| Crystal | Space group | Functional | Electronic dielectric permittivity ε_el (r2SCAN meta-GGA) |
|---|---|---|---|
| BaAg2SiSe4 | I222 | DFT-r2SCAN | 6.61 |